Compound, Symmetry, System, Theory, Result
Sn2Mg8Si, "C2/m, monoclinic", 119Sn Mössbauer resonance, r2SCAN, Sn isomer shift relative to CaSnO3 or SnO2 1.99 mm/s; nuclear quadrupole splitting of Sn -1.14 mm/s; zz component of the Sn electric-field-gradient tensor in its principal axis system 13.4 ×10²¹ V/m²; EFG asymmetry parameter η at the Sn site 0.40
Sn2AgRh2, "P4/mbm, tetragonal", 119Sn Mössbauer resonance, r2SCAN, Sn isomer shift relative to CaSnO3 or SnO2 1.48 mm/s; nuclear quadrupole splitting of Sn 1.20 mm/s; zz component of the Sn electric-field-gradient tensor in its principal axis system -14.2 ×10²¹ V/m²; EFG asymmetry parameter η at the Sn site 0.34
SnNa8Sb4, "Fd-3m, cubic", 119Sn Mössbauer resonance, r2SCAN+rVV10, Sn isomer shift relative to CaSnO3 or SnO2 1.77 mm/s; nuclear quadrupole splitting of Sn 0.00 mm/s
Sn2Al4Sr3, "P-62m, hexagonal", 119Sn Mössbauer resonance, r2SCAN, Sn isomer shift relative to CaSnO3 or SnO2 2.05 mm/s; nuclear quadrupole splitting of Sn 2.12 mm/s; zz component of the Sn electric-field-gradient tensor in its principal axis system -25.6 ×10²¹ V/m²; EFG asymmetry parameter η at the Sn site 0.00
RhPt9Sn2, P4/mmm, 119Sn Mössbauer spectrum, r2SCAN, Sn isomer shift relative to CaSnO3 or SnO2 1.32 mm/s; nuclear quadrupole splitting of Sn 0.02 mm/s; zz component of the Sn electric-field-gradient tensor in its principal axis system -0.27 ×10²¹ V/m²; EFG asymmetry parameter η at the Sn site 0.00
SnPd3Ca, "Cmcm, orthorhombic", 119Sn Mössbauer resonance, r2SCAN, Sn isomer shift relative to CaSnO3 or SnO2 1.79 mm/s; nuclear quadrupole splitting of Sn 1.29 mm/s; zz component of the Sn electric-field-gradient tensor in its principal axis system -15.0 ×10²¹ V/m²; EFG asymmetry parameter η at the Sn site 0.47
SnY2LaN, "P4/mmm, tetragonal", 119Sn Mössbauer resonance, r2SCAN, Sn isomer shift relative to CaSnO3 or SnO2 1.70 mm/s; nuclear quadrupole splitting of Sn -0.64 mm/s; zz component of the Sn electric-field-gradient tensor in its principal axis system 7.72 ×10²¹ V/m²; EFG asymmetry parameter η at the Sn site 0.00
Zn2SnSb3, Cc, 119Sn Mössbauer spectrum, r2SCAN+rVV10, Sn isomer shift relative to CaSnO3 or SnO2 2.00 mm/s; nuclear quadrupole splitting of Sn 0.29 mm/s; zz component of the Sn electric-field-gradient tensor in its principal axis system -3.02 ×10²¹ V/m²; EFG asymmetry parameter η at the Sn site 0.95
SnRh3Sr3, "Cmcm, orthorhombic", 119Sn Mössbauer resonance, r2SCAN, Sn isomer shift relative to CaSnO3 or SnO2 1.76 mm/s; nuclear quadrupole splitting of Sn -1.51 mm/s; zz component of the Sn electric-field-gradient tensor in its principal axis system 17.8 ×10²¹ V/m²; EFG asymmetry parameter η at the Sn site 0.41
SnNi2Tb2, "P4/mbm, tetragonal", 119Sn Mössbauer resonance, r2SCAN, Sn isomer shift relative to CaSnO3 or SnO2 1.76 mm/s; nuclear quadrupole splitting of Sn -0.80 mm/s; zz component of the Sn electric-field-gradient tensor in its principal axis system 9.71 ×10²¹ V/m²; EFG asymmetry parameter η at the Sn site 0.00
VSn2KF8, "P-1, triclinic", 119Sn Mössbauer resonance, r2SCAN+rVV10, Sn isomer shift relative to CaSnO3 or SnO2 3.49 mm/s; nuclear quadrupole splitting of Sn 1.59 mm/s; zz component of the Sn electric-field-gradient tensor in its principal axis system -18.9 ×10²¹ V/m²; EFG asymmetry parameter η at the Sn site 0.29
SnCs2PoSe2, "C2/m, monoclinic", 119Sn Mössbauer resonance, r2SCAN+rVV10, Sn isomer shift relative to CaSnO3 or SnO2 1.70 mm/s; nuclear quadrupole splitting of Sn 1.22 mm/s; zz component of the Sn electric-field-gradient tensor in its principal axis system -13.5 ×10²¹ V/m²; EFG asymmetry parameter η at the Sn site 0.74
RbSnS3, P-1, 119Sn Mössbauer spectrum, r2SCAN+rVV10, Sn isomer shift relative to CaSnO3 or SnO2 1.23 mm/s; nuclear quadrupole splitting of Sn 0.45 mm/s; zz component of the Sn electric-field-gradient tensor in its principal axis system -5.34 ×10²¹ V/m²; EFG asymmetry parameter η at the Sn site 0.33
Sn2Ag8Mg, "C2/m, monoclinic", 119Sn Mössbauer resonance, r2SCAN, Sn isomer shift relative to CaSnO3 or SnO2 2.23 mm/s; nuclear quadrupole splitting of Sn -0.30 mm/s; zz component of the Sn electric-field-gradient tensor in its principal axis system 3.25 ×10²¹ V/m²; EFG asymmetry parameter η at the Sn site 0.82
SnNa3Si3O9F, "C2/m, monoclinic", 119Sn Mössbauer resonance, r2SCAN, Sn isomer shift relative to CaSnO3 or SnO2 -0.14 mm/s; nuclear quadrupole splitting of Sn -0.32 mm/s; zz component of the Sn electric-field-gradient tensor in its principal axis system 3.80 ×10²¹ V/m²; EFG asymmetry parameter η at the Sn site 0.15
SnAs2Se4, "R-3m, rhombohedral", 119Sn Mössbauer resonance, r2SCAN+rVV10, Sn isomer shift relative to CaSnO3 or SnO2 3.53 mm/s; nuclear quadrupole splitting of Sn 0.09 mm/s; zz component of the Sn electric-field-gradient tensor in its principal axis system -1.12 ×10²¹ V/m²; EFG asymmetry parameter η at the Sn site 0.00